First-principles data

a regular O atom (as a self-trapping site) near the interface of amorphous HfO2 on amorphous InGaZn4O7, 3.6 Å into the amorphous HfO2 from interface 2, at a site bonded to 3 Hf | HISS (remark: one site in one model; not converged with the cell's size; the same calculation in HSE06 missed its lab check) | thermodynamic transition level ε(+2/+1) relative to the valence band maximum of amorphous InGaZn4O7: 1.33 eV